Computed values

Task: estimate the DFT-PBEsol result for tetragonal chalcocite (copper(I) sulfide).
Answer: PBEsol orientation-averaged coefficient of linear thermal expansion α at 300 K in the full quasiharmonic approximation 18.8 ppm/K and PBEsol percentage of the other modes' thermal expansion cancelled at 300 K by phonons that stiffen on expansion 0.0 %

Q: What does DFT-PBEsol give for DyCoIn5 (space group #123)?
A: The PBEsol orientation-averaged coefficient of linear thermal expansion α at 300 K in the full quasiharmonic approximation is 16.1 ppm/K, the PBEsol percentage of the other modes' thermal expansion cancelled at 300 K by phonons that stiffen on expansion is 0.0 % and the mismatch between the PBEsol mean linear thermal expansion coefficient at 300 K and 21 × 10⁻⁶ K⁻¹ is 6.2 ppm/K.

Task: estimate the DFT-PBEsol result for Ba2Cu3P4 (space group #72).
Answer: PBEsol orientation-averaged coefficient of linear thermal expansion α at 300 K in the full quasiharmonic approximation 16.7 ppm/K and PBEsol percentage of the other modes' thermal expansion cancelled at 300 K by phonons that stiffen on expansion 0.0 %

Q: What does PBEsol, fully quasi-harmonic give for NaZnBi (space group #129)?
A: The PBEsol orientation-averaged coefficient of linear thermal expansion α at 300 K in the full quasiharmonic approximation is 35.0 ppm/K.

Q: What does PBEsol, fully quasi-harmonic give for YTh2S (space group #160)?
A: The PBEsol orientation-averaged coefficient of linear thermal expansion α at 300 K in the full quasiharmonic approximation is 10.7 ppm/K.

Task: estimate the DFT-PBEsol result for Sc2CSb (space group #194).
Answer: PBEsol orientation-averaged coefficient of linear thermal expansion α at 300 K in the full quasiharmonic approximation 16.2 ppm/K and proportion of the positive thermal expansion contribution cancelled by negative-Grüneisen phonons at 300 K in PBEsol 0.0 %

Task: estimate the PBEsol, fully quasi-harmonic result for Pa2CuSi3 (space group P-6m2).
Answer: PBEsol orientation-averaged coefficient of linear thermal expansion α at 300 K in the full quasiharmonic approximation 8.3 ppm/K

Q: What does DFT-PBEsol give for Ti3Mo2Si3N (space group #193)?
A: The PBEsol orientation-averaged coefficient of linear thermal expansion α at 300 K in the full quasiharmonic approximation is 6.9 ppm/K and the PBEsol percentage of the other modes' thermal expansion cancelled at 300 K by phonons that stiffen on expansion is 0.0 %.

Task: estimate the PBEsol, fully quasi-harmonic result for AuGa (space group #62).
Answer: PBEsol orientation-averaged coefficient of linear thermal expansion α at 300 K in the full quasiharmonic approximation 20.1 ppm/K

Task: estimate the DFT-PBEsol result for YRh2Si2 (space group #139).
Answer: PBEsol orientation-averaged coefficient of linear thermal expansion α at 300 K in the full quasiharmonic approximation 8.2 ppm/K and PBEsol percentage of the other modes' thermal expansion cancelled at 300 K by phonons that stiffen on expansion 0.0 %

Task: estimate the PBEsol, fully quasi-harmonic result for B2 ScAg (space group #221).
Answer: PBEsol orientation-averaged coefficient of linear thermal expansion α at 300 K in the full quasiharmonic approximation 15.0 ppm/K

Q: What does DFT-PBEsol give for LaOs4As12 (space group Im-3)?
A: The PBEsol orientation-averaged coefficient of linear thermal expansion α at 300 K in the full quasiharmonic approximation is 8.0 ppm/K and the PBEsol percentage of the other modes' thermal expansion cancelled at 300 K by phonons that stiffen on expansion is 0.0 %.

Task: estimate the PBEsol, fully quasi-harmonic result for AlB2-type TiB2 (space group P6/mmm).
Answer: PBEsol orientation-averaged coefficient of linear thermal expansion α at 300 K in the full quasiharmonic approximation 4.9 ppm/K
Experiment gives TiB2 (P6/mmm) a linear thermal expansion coefficient of 8 10⁻⁶/K.

Q: What does PBEsol, fully quasi-harmonic give for YThCTe (space group #160)?
A: The PBEsol orientation-averaged coefficient of linear thermal expansion α at 300 K in the full quasiharmonic approximation is 9.3 ppm/K.

Q: What does PBEsol, fully quasi-harmonic give for LaVTcB6 (space group #44)?
A: The PBEsol orientation-averaged coefficient of linear thermal expansion α at 300 K in the full quasiharmonic approximation is 6.1 ppm/K.

Q: What does DFT-PBEsol give for YRhP (space group #194)?
A: The PBEsol orientation-averaged coefficient of linear thermal expansion α at 300 K in the full quasiharmonic approximation is 8.4 ppm/K and the PBEsol percentage of the other modes' thermal expansion cancelled at 300 K by phonons that stiffen on expansion is 10 %.

Q: What does DFT-PBEsol give for La3Th5P8 (space group #166)?
A: The PBEsol orientation-averaged coefficient of linear thermal expansion α at 300 K in the full quasiharmonic approximation is 7.5 ppm/K and the PBEsol percentage of the other modes' thermal expansion cancelled at 300 K by phonons that stiffen on expansion is 0.0 %.

Task: estimate the PBEsol, fully quasi-harmonic result for Sr2Pd2Pt2P3 (space group I-4m2).
Answer: PBEsol orientation-averaged coefficient of linear thermal expansion α at 300 K in the full quasiharmonic approximation 10.2 ppm/K

Q: What does PBEsol, fully quasi-harmonic give for NbBeB (space group I41md)?
A: The PBEsol orientation-averaged coefficient of linear thermal expansion α at 300 K in the full quasiharmonic approximation is 5.5 ppm/K.

Task: estimate the DFT-PBEsol result for 2H-silicon carbide (space group #186).
Answer: PBEsol orientation-averaged coefficient of linear thermal expansion α at 300 K in the full quasiharmonic approximation 2.4 ppm/K and proportion of the positive thermal expansion contribution cancelled by negative-Grüneisen phonons at 300 K in PBEsol 0.0 %
In experiments on SiC (phase not stated), the linear thermal expansion coefficient is 4.8 10⁻⁶/K (273 to 1273 K, CVD).

Task: estimate the PBEsol, fully quasi-harmonic result for Y4H5 (space group #111).
Answer: PBEsol orientation-averaged coefficient of linear thermal expansion α at 300 K in the full quasiharmonic approximation 7.1 ppm/K

Task: estimate the DFT-PBEsol result for BaTaNbO6 (space group #158).
Answer: PBEsol orientation-averaged coefficient of linear thermal expansion α at 300 K in the full quasiharmonic approximation 5.1 ppm/K, PBEsol percentage of the other modes' thermal expansion cancelled at 300 K by phonons that stiffen on expansion 29 % and mean αK_T from 300 to 1000 K (PBEsol) 1.43 MPa/K

Task: estimate the DFT-PBEsol result for RhSb3 (space group Im-3).
Answer: PBEsol orientation-averaged coefficient of linear thermal expansion α at 300 K in the full quasiharmonic approximation 7.2 ppm/K and PBEsol percentage of the other modes' thermal expansion cancelled at 300 K by phonons that stiffen on expansion 3 %
In experiments on RhSb3 (Im-3), the linear thermal expansion coefficient is 12.7 10⁻⁶/K (skutterudite).

Task: estimate the PBEsol, fully quasi-harmonic result for Sm2O2(CN2) (space group #164).
Answer: PBEsol orientation-averaged coefficient of linear thermal expansion α at 300 K in the full quasiharmonic approximation 8.2 ppm/K